We ran r²SCAN on Zr$_3$Ni$_2$PdZn$_3$ (P-62m) and found that its real part of the dielectric function at 633 nm is 6.3 and its ε$_2$ at 633 nm is 29.
We ran r²SCAN on CaLa$_2$SnC (P4/mmm) and found that its G is 45.4 GPa, its Young's modulus E is 109 GPa, its negative ratio of transverse to axial strain is 0.20, its ρ is 5.44 g/cm3, its bulk modulus −V(∂P/∂V) is 60.7 GPa and its elastic anisotropy index Aᵁ is 0.02.
When Mn$_3$As (Cmcm) is calculated with r²SCAN, the Mn 3d orbital occupancy per atom is 5.6, the centroid of the occupied Mn 3d PDOS (E$_F$ = 0) is -3.27 eV, the As 4s orbital occupancy per atom is 1.7, the centroid of the occupied As 4s PDOS (E$_F$ = 0) is -12.19 eV, the As 4p orbital occupancy per atom is 4.3 and the centroid of the occupied As 4p PDOS (E$_F$ = 0) is -4.32 eV.
When SrAgTeBr (R-3m) is calculated with r²SCAN + spin-orbit coupling, the r2SCAN-calculated gap including spin-orbit effects is 1.94 eV.